bare Mo(110), reaction C5H7O2* + H2O → Hacac + OH* at a full inhibitor layer of acetylacetone (enol) (bound by Hacac → C5H7O2* + ½ H2; 3.3 per nm²), 1.54 nm² cell
functional: RPBE//r2SCAN+rVV10
remark: r2SCAN+rVV10 missed its lab check on layers' densities and losses; a higher saddle may lie on the way; includes a rearrangement of the surface; the reference surface relaxed to a lower form
activation barrier (from the adsorbed state): 0.72 eV

amorphous InGaZnO4, O atom (neighbours In at 2.16 Å (which has 6 O), In at 2.19 Å (6 O), In at 2.20 Å (4 O), In at 2.24 Å (6 O); 3.47 Å from the defect) at interstitial H (charge -1; as H on metal; nearest metals Zn at 1.8 Å, In at 1.8 Å, In at 2.6 Å, In at 3.2 Å and Ga at 3.3 Å)
functional: DFT-r2SCAN
remark: not checked against measurements; a learned potential made the glass; usually not the lowest form at this charge; includes a lasting rearrangement of the glass; without the cell's charged background, about 0.2 eV higher per unit of positive charge; with the core hole its sign may differ
initial-state O 1s binding-energy shift (relative to its element's mean in the defect-free film): -0.24 eV
initial-state O 1s binding-energy shift (relative to the same atom without the defect): -0.53 eV

AlSb, Ge substitutional on Sb, q = -1, without phonon-carrier scattering
functional: r2SCAN + T-matrix and Boltzmann transport
remark: this method missed its lab check on dopants that give free carriers; the defect's scattering is probably a little low
lattice thermal conductivity at 300 K (1e17 defects/cm³): 62.8 W/(m K)
lattice thermal conductivity at 300 K (1e18 defects/cm³): 62.3 W/(m K)
lattice thermal conductivity at 300 K (1e19 defects/cm³): 58.1 W/(m K)
lattice thermal conductivity at 300 K (1e20 defects/cm³): 41.7 W/(m K)
lattice thermal conductivity at 300 K (1e21 defects/cm³): 19.4 W/(m K)

reactant adduct of the vapor-phase abstraction step GeCl$_2$ + H → GeCl + HCl, spin doublet
functional: PW6B95-D3(BJ)//ωB97X-D3(BJ)
remark: not checked against measurements
enthalpy at 298 K relative to the separated reactants: -136.0 kJ/mol

antipolar orthorhombic (Pbca) ZrO2 with Al on 12.5% of the cation sites and Ta on 12.5% of the cation sites, stress-free, one quasi-random Zr24Al4Ta4O64 cell
functional: DFT-r2SCAN
remark: not checked against measurements
shortest edge of the pseudocubic cell: 4.973 Å
middle edge of the pseudocubic cell: 5.054 Å
longest edge of the pseudocubic cell: 5.209 Å

gaseous Si(SiMe3)F3, name: trifluoro(trimethylsilyl)silane
functional: ωB97X-D3(BJ)
Si-Si distance: 2.326 Å
Si-F distance (center to ligand): 1.595 Å
F-Si-F angle (at the central atom): 106 degrees
F-Si-Si angle (at the central atom): 113 degrees

first intermediate formed when HF$_2$⁻ cleaves the Si-N bond of Si(NHSiH$_3$)$_2$F-NHSiH$_3$ (a silicon nitride model cluster) in water, 3 further explicit waters, etchant at 1 mol/L, associative path; at this point: adduct
functional: ωB97M-V/SMD//B3LYP-D4
Si-N Wiberg bond order (bond to the leaving group): 0.72
intrinsic atomic orbital charge on the central Si: 1.81 e
intrinsic atomic orbital charge on the leaving N: -1.16 e

the gas-phase insertion SiCl(CH3)3 + SiCl2 → CH3SiCl(CH3)SiCl2CH3
functional: PW6B95-D3(BJ)//ωB97X-D3(BJ)
reaction enthalpy at 298 K: -144.1 kJ/mol

amorphous multicomponent oxide with In, Ga and Zn cations in a mole ratio of 2:1:1, O atom (bonded to 1 In, 1 Ga and 2 Zn at 1.87 to 2.13 Å), undefected host, quenched structure no. 6
functional: HSE06 on r2SCAN geometries
remark: such values missed their lab check; a learned potential made the glass
quadrupole coupling C_Q of ¹⁷O: 2.70 MHz

HCl(a) → Cl(a) + H(a) step on a tetragonal MoSi$_2$(112) slab with Si termination and a pre-existing N adlayer of 9.7 atoms per nm², 1.24 nm² surface supercell
functional: RPBE//rev-vdW-DF2
remark: the surface itself rearranges; the layer rearranges into a lower form than its reference; the layer has a lower arrangement that the search missed; the barrier may be too high, as the path starts above the reactants' lowest state; may include a further rebuilding of the surface
reverse activation barrier from the separately adsorbed products: 2.61 eV

the gas-phase reaction Zr(NH2)(NMe2)3 → Zr(NH2)(NMe2)2 + NMe2
functional: a collision-limit estimate on PBE0-D3(BJ)
remark: not checked against measurements
log10 of an upper bound on the high-pressure rate constant in s⁻¹ (200 °C): -19.1
log10 of an upper bound on the high-pressure rate constant in s⁻¹ (300 °C): -12.4
log10 of an upper bound on the high-pressure rate constant in s⁻¹ (400 °C): -7.8

amorphous HfO2 with 6.7 OH per nm², reaction O-H* + MoO2Cl2 → O-MoO2Cl* + HCl at a full inhibitor layer of aniline (bound by aniline + OH* → C6H6N* + H2O; 4.2 per nm²), less one molecule per cell,, 1.19 nm² cell, gas at 10 Pa
functional: transition-state theory on rev-vdW-DF2//r2SCAN+rVV10
remark: not checked against measurements; a higher saddle may lie on the way; one patch of a glass that a learned potential made; with estimated vibrations
Arrhenius activation energy of the reaction from the adsorbed state (400 °C): 1.03 eV
log10 of the rate constant of the reaction from the adsorbed state in s⁻¹ (400 °C): 5.5
log10 of the reaction probability per collision (400 °C): -6.4

transformation of HCl plus Ga(OH)$_2$(SbH$_2$)(H$_2$O) into GaCl(OH)$_2$(H$_2$O) plus SbH$_3$ under aqueous conditions, undissociated solutes at 1 mol L⁻¹ in pure water, no explicit solvent molecules
functional: DLPNO-CCSD(T)/CBS//B3LYP-D4 plus ωB97M-V/SMD solvation
remark: checked against only a few measurements
Gibbs energy of reaction at 25 °C: -60.7 kJ/mol

4H-SiC, Cr substitutional on Si, 4H polytype, charge 0, spin 1, on the quasi-cubic site of Si, about C3v symmetry
functional: r2SCAN on HSE06 geometries
net spin on all the C atoms: -0.21 electrons
net spin on all the Cr atoms: 2.08 electrons
net spin on all the Si atoms: 0.13 electrons

a-SiO$_2$ with a surface OH coverage of 4.1 per nm², reaction O-[C4H12NSi]* + Mo(NtBu)2(NMe2)2 → O-Mo(NtBu)2(NMe2)* + [C4H12NSi]NMe2 (Mo(NtBu)2(NMe2)2 = bis(tert-butylimido)bis(dimethylamido)molybdenum) at a full inhibitor layer of bis(dimethylamino)dimethylsilane (bound by SiMe2(NMe2)2 + H* → SiC4H12N* + C2H7N; 2.1 per nm²), 1.45 nm² surface unit cell
functional: rev-vdW-DF2//r2SCAN+rVV10
remark: not checked against measurements; one patch of a glass that a learned potential made; the slab has a lower form
reaction energy (from the separated reactants to the adsorbed products): 0.80 eV
reaction energy (from the separated reactants to the separated products): 0.22 eV

cyclo[C(CHCH)CCHCHCHCH]_ad + O_ad → cyclo[C(CCH)CCHCHCHCH]_ad + OH_ad on the (10$\bar{1}$5) surface of Ru
functional: RPBE//rev-vdW-DF2
remark: not checked against measurements
reaction energy (each species adsorbed separately): -0.07 eV

gas-phase dissociative electron attachment e⁻ + HfCpMe2 → HfCpMe⁻ + CH3
functional: B2GP-PLYP-D3(BJ)//ωB97X-D3(BJ)
remark: not checked against measurements; spin-contaminated
thermochemical threshold energy at 0 K: 2.71 eV

corundum (Al$_2$O$_3$), Al self-interstitial, charge +2, spin 1/2, about C3 symmetry, nucleus: Al with 3 O at 1.77 Å and 1 Al at 2.25 Å, with the most spin
functional: PBEsol on HSE06 geometries
remark: this charge is never the stable one
quadrupole coupling eQVzz/h of ²⁷Al: -15.3 MHz
net spin on the atom (in its Voronoi cell): 0.314 electrons

a free-standing (100) film of 8 cation layers cut from rock salt (Fm-3m) GaN, bare
functional: r2SCAN+rVV10
remark: not checked against measurements
mean bond length of N bound to 5 cations (at the surface): 2.11 Å
mean Bader charge of N bound to 5 cations (at the surface): -1.65 e

bare TiN(100) surface, reaction MoO2Cl2 → MoO2Cl* + Cl*, A = 1.16 nm², P = 10 Pa
functional: transition-state theory on rev-vdW-DF2//r2SCAN+rVV10
remark: this method missed its lab check on sticking probabilities; the product can fall back, so it assumes a further step that takes 1 s
log10 of the net rate per site in s⁻¹, ignoring competing reactions (150 °C): -6.9
log10 of the net rate per site in s⁻¹, ignoring competing reactions (250 °C): -5.5
log10 of the net rate per site in s⁻¹, ignoring competing reactions (350 °C): -4.6
log10 of the net rate per site in s⁻¹, ignoring competing reactions (450 °C): -3.9

Ir$_5$La (space group P6/mmm), crystal structure from r2SCAN
functional: PBEsol + Boltzmann transport with a constant relaxation time
remark: the same calculation in r2SCAN missed its lab check on Hall coefficients for a constant mean free path
ordinary weak-field Hall coefficient at 295 K (negative if electron-like) (field along a): 2.40 ×10⁻¹⁰ m³/C
ordinary weak-field Hall coefficient at 295 K (negative if electron-like) (field along c): 3.56 ×10⁻¹⁰ m³/C
ordinary weak-field Hall coefficient at 295 K (negative if electron-like) (averaged over directions): 2.78 ×10⁻¹⁰ m³/C

Rh$_3$YSi$_2$ (space group P6/mmm), crystal structure from r2SCAN
functional: LAK
product ρλ of resistivity and mean free path (constant mean free path, along a): 39.2 ×10⁻¹⁶ Ω m²
product ρλ of resistivity and mean free path (constant mean free path, along c): 7.83 ×10⁻¹⁶ Ω m²
product ρλ of resistivity and mean free path (constant mean free path, from the conductivity's mean over directions): 16.8 ×10⁻¹⁶ Ω m²

the gas-phase dissociative ionization e⁻ + SnH2(py) → SnH2⁺ (as loosely held pieces) + pyridine + 2 e⁻, py: pyridine
functional: ωB97M-V//ωB97X-D3(BJ)
remark: not checked against measurements
thermochemical threshold energy at 0 K: 8.62 eV

freestanding rutile-type TiO$_2$ (P42/mnm) nanosheet with (110) faces and a thickness of 4 cation layers, 2×1 slab model with a 38 Å² cross section, 2 H$_2$O added to each of its two faces
functional: r2SCAN+rVV10
remark: not checked against measurements
change from the bulk in the spacing between cation layers 1 and 2 (counted from the surface, mean of both faces): -0.1 %
change from the bulk in the spacing between cation layers 2 and 3 (counted from the surface, mean of both faces): 2.1 %

antiparallel-stacked bilayer PtSe$_2$ (AbC CbA), out-of-plane pressure of 1 GPa, stacking labeled bottom to top, anions in uppercase
functional: HSE06-D3(BJ) on r2SCAN+rVV10 geometries
remark: not checked against measurements; sensitive to the layer spacing, which this method didn't relax
energy (enthalpy) relative to AbC AcB stacking: 276.39 meV per unit cell

Si(CH$_3$)$_3$(N(C(CH$_3$)(NCH$_3$))(CH$_3$)) adsorbed on the (111) surface of iridium
functional: RPBE//rev-vdW-DF2
remark: the same calculation in rev-vdW-DF2 missed its lab check
adsorption energy (negative if bound): 0.70 eV
formation energy (against CH4(g), NH3(g), SiH4(g) and H2(g)): 7.11 eV

Pca21-phase ZrO$_2$ with calcium on 3.12% of its cation sites, 1.56% of its O sites vacant to compensate and a further 1.56% vacant without compensation, cell and ions relaxed to zero stress, single Zr$_{31}$CaO$_{62}$ SQS cell, single-domain state, 1 along the long axis, 3 along P measured from the fluorite phase
functional: DFT-PBEsol
remark: not checked against measurements
elastic constant C44: 75 GPa
elastic constant C55: 75 GPa
elastic constant C66: 105 GPa

gaseous NbO(NH2), name: amidooxoniobium
functional: ωB97M-V//ωB97X-D3(BJ)
change in the cation's energy on relaxing from the neutral's geometry: -0.26 eV

reaction Cu(Cp)* + O* → Cu* + cyclo[CH(O)CHCHCHCH]* on Cu(111)
functional: rev-vdW-DF2
remark: the saddle is only one stage's, and another may be higher; DFT didn't follow the whole path
Cu-C distance in the transition state (breaking bond): 3.12 Å
C-O distance in the transition state (forming bond): 1.44 Å
magnitude of the transition state's imaginary frequency (rigid slab): 43 cm-1
net Bader charge on the adsorbate in the transition state: -0.57 e
zero-point correction to the forward barrier: 0.01 eV

vacant O site near the boundary between non-crystalline Al$_2$O$_3$ and non-crystalline InGaZnO$_4$, 2.4 Å into the amorphous InGaZnO4 from interface 1, total charge 0, reaction: the O vacancy + H2 → 2 H on its cations
functional: DFT-HSE06
remark: one path at one site in one model; the reactants have a lower arrangement; not checked against measurements
forward barrier: 0.04 eV
reaction energy (final less initial state): -1.46 eV

H$_3$PO$_4$-induced Ti–N bond rupture in the oxidized titanium nitride surface model Ti(OH)$_3$-NH$_2$ under aqueous conditions, microsolvated by 3 extra waters, 1 mol/L etchant, metal binds the entering ligand first
functional: ωB97M-V/SMD//B3LYP-D4
remark: this method missed its lab check; the metal has fewer neighbors than in many solids, so may react far more easily than its film; the metal may hold too few waters; ωB97M-V's barriers on metals are below measured ones
gas-phase electronic part of the Gibbs energy barrier at 25 °C: 54.0 kJ/mol
continuum solvation part of the Gibbs energy barrier at 25 °C: 2.8 kJ/mol
zero-point part of the Gibbs energy barrier at 25 °C: -11.6 kJ/mol
thermal enthalpy part of the Gibbs energy barrier at 25 °C: 4.0 kJ/mol
entropic (-TΔS) part of the Gibbs energy barrier at 25 °C: -10.4 kJ/mol

aqueous-phase scission of the silicon–oxygen bond in Si(OSiH$_3$)$_2$(OH)-OH (a molecular model for SiO$_2$) by the F⁻ ion, 1 M etchant, 3 more waters treated explicitly, associative channel, distinct from the lowest-lying path found
functional: ωB97M-V/SMD//B3LYP-D4
remark: this method missed its lab check
Gibbs energy barrier at 25 °C (largest rise from the reactants or any minimum reached first): 89.6 kJ/mol